First-principles data

## LiCoP3O9 (P2_12_12_1, orthorhombic)
HSE06 results
computed minimum direct band gap: 4.90 eV

## Cs3TbTm2Te6 (C2/m)
HSE06 results
remark: 4f levels left out
computed minimum direct band gap: 2.57 eV
computed Eg (with SOC): 1.59 eV
computed min. direct gap (incl. SOC): 2.38 eV

## GdCuTeS (P21/c)
r2SCAN results
computed minimum direct band gap: 0.66 eV
computed Eg (with SOC): 0.53 eV

## Na2Cr2O7·2H2O (P2_1, monoclinic)
HSE06 results
computed minimum direct band gap: 4.30 eV
computed Eg (with SOC): 4.30 eV

## BiCoPaO5 (C2/c)
r²SCAN+U results
computed minimum direct band gap: 2.00 eV
computed Eg (with SOC): 1.75 eV

## RaY2F8 (C2/m, monoclinic)
r2SCAN results
computed minimum direct band gap: 8.02 eV
computed Eg (with SOC): 7.91 eV

## NaCu2AsSe4 (I-42m, tetragonal)
r2SCAN results
computed minimum direct band gap: 0.49 eV

## Na9O2Br3 (P-3m1, trigonal)
HSE06 results
computed minimum direct band gap: 1.53 eV
computed Eg (with SOC): 0.98 eV

## SrFeTeO6 (P-31c, trigonal)
HSE06 results
computed minimum direct band gap: 1.62 eV

## BaPuCl4 (C2/c, monoclinic)
HSE06 results
computed minimum direct band gap: 1.49 eV

## LiCaCrF6 (P312, trigonal)
HSE06 results
computed minimum direct band gap: 6.00 eV

## CuC10N2H8Cl4 (P-1, triclinic)
HSE06 results
computed minimum direct band gap: 3.47 eV